First-principles data

monoclinic HfO2 in P21/c, La on Hf's site next to a vacancy of O, on the O site with 3 Hf neighbours at a mean 2.08 Å, net spin 1 μB at charge +2 and 0 μB at charge +1 by DD-r2SCAN (remark: the host also self-traps holes; such values missed their lab check) → vertical absorption energy for exciting a valence band electron to the defect at charge +2 2.13 eV
otherwise clean silicon(001)-2×1, strained by +3.0% in-plane, reaction GeH3* → GeH2* + H* (decomposition of an adsorbed fragment; the group's H moves to a surface Si atom that is two bonds from its site, and its Ge atom bonds to a surface Si atom that is bonded to its site) at the two atoms of one dimer (Si-GeH3 and Si-H), in-plane supercell area 2.51 nm² by rev-vdW-DF2//r2SCAN+rVV10 (remark: r2SCAN+rVV10 missed its lab check on barriers; a bare dimer is flat rather than buckled in some state; on this stretched face a flat dimer may be lower; the path was followed in a higher electronic state) → activation energy 0.56 eV, reverse barrier 0.53 eV
the aqueous equilibrium [TeOF3(OH)2]⁻ + HF ⇌ [TeOF4(OH)]⁻ + H2O by r2SCAN-D4/SMD//B3LYP-D4 with no outer waters (remark: not checked against measurements, and ωB97M-V/SMD's mean absolute error on binding constants is 8.1 log units) → log10(K_eq) at T = 25 °C 3.8
polar orthorhombic HfO₂ (S.G. 29, Pca21), 3.12% O site vacancies, uncompensated, unclamped Hf₃₂O₆₂ supercell, homogeneous polarization inversion via centrosymmetric Pbcm, O shifting across the cation planes by LDA (remark: not checked against measurements) → energy barrier for polarization reversal 137.1 meV per formula unit, ΔE(reversed − initial), same dopant site occupancy 0.0 meV per formula unit, P_s = ΔP/2 along the c axis 66.0 μC/cm2
α-quartz SiO₂, Zn replacing Si (ZnSi), N↑ − N↓ equivalent to 1 μB at q = +1 and 0 μB at q = 0, higher-lying local minimum at q = +1 by r²SCAN (remark: it has rearranged away from the named sites; the same atoms are lower as another defect; the spin is unsure; such values missed their lab check) → Franck–Condon energy E_FC in final charge state 0, from the ground-state geometry of initial charge state +1 1.00 eV
amorphous In-Ga-Zn oxide (In:Ga:Zn = 1:1:2), O atom (bonded to 1 In and 2 Ga; 3.35 Å from the defect) at an O vacancy (charge +2; the missing O was bonded to 1 In, 1 Ga and 2 Zn; nearest metals Zn at 2.4 Å, Zn at 2.4 Å, Ga at 2.6 Å, Zn at 3.3 Å and Ga at 3.4 Å) by HSE06 on r2SCAN geometries (remark: such values missed their lab check; a learned potential made the glass; includes a lasting rearrangement of the glass) → electric quadrupole coupling constant C_Q of the O-17 nucleus 5.10 MHz
Al3Ni in Pnma, off-center Cl on Ni's site by r2SCAN + defect scattering theory (remark: not checked against measurements) → isotropic average of the dilute-limit defect resistivity per at.% 45.3 μΩ cm per at.%, specific residual resistivity along the a axis (dilute limit) 46.5 μΩ cm per at.%, dρ_0,b/dc (c → 0) 37.3 μΩ cm per at.%, specific residual resistivity along the c axis (dilute limit) 52.1 μΩ cm per at.%
hydroxylated α-Al2O3(0001), with 15.3 bridging OH per nm², reaction O-H* + AlMe2(OiPr) → O-AlMe2* + iPrOH (first ligand exchange), 1.37 nm² cell by r2SCAN+rVV10 → zero-point energy correction to the activation barrier from the adsorbed state -0.10 eV, vibrational zero-point contribution to the saddle-point energy relative to the reactants at infinite separation -0.07 eV, ZPE correction to E_ads (before reaction) 0.04 eV, ΔZPVE from isolated reactants to isolated products 0.02 eV
threefold-coordinated Ge atom with three O neighbors and a dangling bond in the vicinity of the nitrided-GeO₂/Ge(001) interface, distance from interface 1 into the amorphous GeO₂: 5.1 Å by HSE06 (remark: one site in one model) → net spin magnetic moment in charge state 0 1 Bohr magnetons, closest-neighbor bond length of the Ge atom, to O, charge state 0 1.752 angstrom, intrinsic atomic orbital charge, Ge atom, q = 0 1.24 e, highest Hirshfeld atomic spin density, on Ge, q = 0 0.58 Bohr magnetons
gaseous W(CO)3, name: tricarbonyltungsten by binary-encounter-Bethe (BEB) theory on Hartree-Fock orbitals with an ωB97M-V threshold (remark: not checked against measurements; Hartree-Fock's electronic state may differ from DFT's) → total electron impact ionisation cross-section at 8 eV 0.0268 Å², total electron impact ionisation cross-section at 10 eV 1.03 Å², total electron impact ionisation cross-section at 12 eV 2.09 Å², total electron impact ionisation cross-section at 15 eV 3.38 Å², total electron impact ionisation cross-section at 20 eV 5.80 Å², total electron impact ionisation cross-section at 30 eV 9.93 Å²
amorphous Ga-Zn oxide (Ga:Zn = 5:1), O atom (bonded to 2 Ga and 2 Zn; 3.67 Å from the defect) at interstitial H (charge -1; as a hydroxyl; nearest metals Ga at 2.4 Å, Ga at 2.6 Å, Ga at 2.6 Å, Ga at 2.8 Å and Zn at 2.8 Å) by HSE06 on r2SCAN geometries (remark: such values missed their lab check; a learned potential made the glass; it may ionize in a larger cell; metals trap two of the electrons, and in HSE06 such forms are almost never as stable as charge +1; includes a lasting rearrangement of the glass) → electric quadrupole coupling constant C_Q of the O-17 nucleus 3.20 MHz
Ga1 In1 O4 Zn1 in P2/m, Al–vacancy defect pair (AlZn–VO), ordered cation arrangement, at the O site with 3 In and 1 Zn nearest neighbours, mean distance 2.12 Å, net magnetization 1 μB in charge state +2 and 0 μB in charge state +1, metastable structure in charge state +1 by HISS (remark: one charge is never the lowest (negative U); the pair isn't bound at some charges; such values missed their lab check) → Franck–Condon energy E_FC in final charge state +2, from the ground-state geometry of initial charge state +1 1.11 eV, Huang–Rhys factor for lattice relaxation after the charge-state change +1 → +2, evaluated in charge state +2 43, effective phonon energy at charge +2, +2/+1 configuration coordinate 22 meV, Franck–Condon energy E_FC in final charge state +1, from the ground-state geometry of initial charge state +2 0.88 eV, Huang–Rhys factor for lattice relaxation after the charge-state change +2 → +1, evaluated in charge state +1 31, effective phonon energy at charge +1, +2/+1 configuration coordinate 22 meV